Task: estimate the r2SCAN meta-GGA result for WTiSiGe3 (Amm2).
Answer: formation energy -0.13 eV per atom

Task: estimate the r2SCAN meta-GGA result for Sn2Rh4VNb (No. 65) (remark: not the ground state).
Answer: formation energy -0.52 eV per atom